Computed values

Ti5Ru3 (space group P4/mmm) was studied in TM, where its density of states within about 0.2 eV of the Fermi level equals 0.728 states/eV per atom.

Within AM05, Ge$_3$Si$_3$C$_2$ (space group Pm, #6) (+1% biaxial strain in the (001) plane) is found to have a density of states within about 0.2 eV of the Fermi level of 0.163 states/eV per atom.

Within PBEsol, BiSnGa (space group I4mm, #107) (+1% biaxial strain in the (100) plane, other dimensions held) is found to have a density of states within about 0.2 eV of the Fermi level of 0.512 states/eV per atom, a mean Fermi velocity of 10.99 10⁵ m/s, an energy relative to the unstrained cell of 1.799 meV/atom and a mean in-plane stress, positive in tension of 1.133 GPa.

Sc$_2$YSiC (space group P4/mmm, #123) was studied in HSE06, where its density of states within about 0.2 eV of the Fermi level equals 0.399 states/eV per atom, its shear modulus (Hill average) equals 85.88 GPa, its Young's modulus (Hill average) equals 202.8 GPa, its elastic constant C11 equals 252.4 GPa, its elastic constant C12 equals 45.19 GPa and its elastic constant C13 equals 31.23 GPa.

Within r²SCAN, InMnTi$_2$ (space group P4/mmm, #123) (at 8 GPa) is found to have a density of states within about 0.2 eV of the Fermi level of 0.372 states/eV per atom and a mean Fermi velocity of 2.650 10⁵ m/s.

Within LDA (VWN), ZnAuNi$_2$ (space group P4/mmm, #123) (at 2.5 GPa) is found to have a density of states within about 0.2 eV of the Fermi level of 1.132 states/eV per atom, a mean Fermi velocity of 2.493 10⁵ m/s and a largest spin moment on one atom of 0.000 μB.

CsCl-type LaAg (space group Pm$\bar{3}$m, #221) was studied in PBEsol (remark: doubtful: the average over energy may be far from the value at the Fermi level itself, and can even change the other way), where its density of states within about 0.2 eV of the Fermi level equals 1.064 states/eV per atom.

Within PBEsol, Al$_5$Ru$_2$Ta (space group I4/mmm, #139) (at 6 GPa) is found to have a density of states within about 0.2 eV of the Fermi level of 0.628 states/eV per atom, a shear modulus (Hill average) of 95.69 GPa, a Young's modulus (Hill average) of 242.8 GPa, an elastic constant C11 of 311.1 GPa, an elastic constant C12 of 77.73 GPa and an elastic constant C13 of 141.1 GPa.

Within HSE06, AuPd2CuSn2 (space group P3m1) (+0.5% uniaxial strain along [1-100]) is found to have a density of states within about 0.2 eV of the Fermi level of 0.256 states/eV per atom, an energy relative to the unstrained cell of 0.001 meV/atom and a uniaxial stress, positive in tension of -0.097 GPa.

Pd$_2$ZrBaSb$_2$ (space group P$\bar{3}$m1, #164) (+3% biaxial strain in the (0001) plane) was studied in LDA, where its density of states within about 0.2 eV of the Fermi level equals 0.569 states/eV per atom.

Within PBEsol+D3(BJ), Cd$_2$Sr$_3$O$_5$ (space group Immm, #71) is found to have a density of states within about 0.2 eV of the Fermi level of 0.099 states/eV per atom.

hcp Rh was studied in LDA, where its density of states within about 0.2 eV of the Fermi level equals 1.581 states/eV per atom.

Al$_5$CoPt$_4$ (space group P4/mmm, #123) was studied in PBEsol, where its density of states within about 0.2 eV of the Fermi level equals 0.418 states/eV per atom, its spin polarisation near the Fermi level equals 1.95 % and its largest spin moment on one atom equals 0.537 μB.

Mo$_3$V$_3$Sb$_2$ (space group R32, #155) was studied in MGGAC, where its density of states within about 0.2 eV of the Fermi level equals 0.624 states/eV per atom.

Nb$_2$C (space group P$\bar{3}$m1, #164) (+1.2% shear strain between [1-100] and [11-20]) was studied in PBEsol, where its density of states within about 0.2 eV of the Fermi level equals 0.490 states/eV per atom, its mean Fermi velocity equals 2.926 10⁵ m/s, its energy relative to the unstrained cell equals 0.828 meV/atom and its shear stress equals 1.619 GPa.

Within r²SCAN, W$_4$Nb$_2$TaNi (space group C2/m, #12) (-2% biaxial strain in the (001) plane) is found to have a density of states within about 0.2 eV of the Fermi level of 0.749 states/eV per atom, an energy relative to the unstrained cell of 16.42 meV/atom and a mean in-plane stress, positive in tension of -8.264 GPa.

Within SOGGA, AgHfSiAs (space group P4/nmm, #129) (on the lattice of HfCuSiAs) is found to have a density of states within about 0.2 eV of the Fermi level of 0.219 states/eV per atom.

IrSnSe4 (space group P2/m) was studied in r²SCAN+D3(BJ), where its density of states within about 0.2 eV of the Fermi level equals 0.387 states/eV per atom, its shear modulus (Hill average) equals 30.45 GPa, its Young's modulus (Hill average) equals 77.50 GPa, its Poisson's ratio (Hill average) equals 0.272, its longitudinal speed of sound in a polycrystal equals 3.527 km/s and its transverse speed of sound in a polycrystal equals 1.973 km/s.

Ru$_3$V (space group P6$_3$/mmc, #194) (+1.8% shear strain between [0001] and [11-20]) was studied in r²SCAN, where its density of states within about 0.2 eV of the Fermi level equals 1.320 states/eV per atom, its energy relative to the unstrained cell equals 1.414 meV/atom and its shear stress equals 1.958 GPa.

Within PBEsol, GaFe$_6$Ge (space group P$\bar{6}$m2, #187) (-1% biaxial strain in the (0001) plane) is found to have a density of states within about 0.2 eV of the Fermi level of 0.709 states/eV per atom, a spin polarisation near the Fermi level of -8.24 %, a largest spin moment on one atom of 2.095 μB, an energy relative to the unstrained cell of 3.084 meV/atom and a mean in-plane stress, positive in tension of -4.052 GPa.

Within r²SCAN, Ga$_4$CuAgPtNi (space group Pmm2, #25) (on the lattice of NiPtAgCuAl4) is found to have a density of states within about 0.2 eV of the Fermi level of 0.305 states/eV per atom.

Pd$_3$Rh$_2$ (space group R$\bar{3}$m, #166) (at 8 GPa) was studied in WC, where its density of states within about 0.2 eV of the Fermi level equals 1.685 states/eV per atom.

LuScP2 (space group R-3m) was studied in PBEsol+SOC, where its density of states within about 0.2 eV of the Fermi level equals 0.130 states/eV per atom.

Within PBEsol, AuSe (space group I4/m) is found to have a density of states within about 0.2 eV of the Fermi level of 0.280 states/eV per atom.

Within PBEsol, ZrGaAl2 (space group I4/mmm) is found to have a density of states within about 0.2 eV of the Fermi level of 0.310 states/eV per atom and a mean Fermi velocity of 6.659 10⁵ m/s.

Rh$_4$RuSi$_5$ (space group Cmmm, #65) was studied in MVS, where its density of states within about 0.2 eV of the Fermi level equals 0.589 states/eV per atom.

Al$_4$Cu$_2$Pt (space group C2/m, #12) was studied in PBEsol, where its density of states within about 0.2 eV of the Fermi level equals 0.365 states/eV per atom.

Within PBEsol, SnZnTa$_4$C$_2$ (space group P$\bar{6}$m2, #187) is found to have a density of states within about 0.2 eV of the Fermi level of 0.505 states/eV per atom.

FeCo3Al2 (space group P4/mmm) (+1% uniaxial strain along [001]) was studied in MGGAC, where its density of states within about 0.2 eV of the Fermi level equals 0.218 states/eV per atom, its spin polarisation near the Fermi level equals 31.97 % and its largest spin moment on one atom equals 3.031 μB.

Within r²SCAN, Au (space group R$\bar{3}$m, #166) is found to have a density of states within about 0.2 eV of the Fermi level of 0.276 states/eV per atom and a mean Fermi velocity of 13.68 10⁵ m/s.

LiPt$_2$Mn (space group Fm$\bar{3}$m, #225) was studied in PBEsol (remark: not the ground state), where its density of states within about 0.2 eV of the Fermi level equals 0.383 states/eV per atom, its mean Fermi velocity equals 3.819 10⁵ m/s, its spin polarisation near the Fermi level equals 35.06 %, its shear modulus (Hill average) equals 62.73 GPa, its Young's modulus (Hill average) equals 166.0 GPa and its elastic constant C11 equals 197.0 GPa.

PdCaS$_2$O (space group Cmcm, #63) was studied in PBEsol, where its density of states within about 0.2 eV of the Fermi level equals 0.487 states/eV per atom.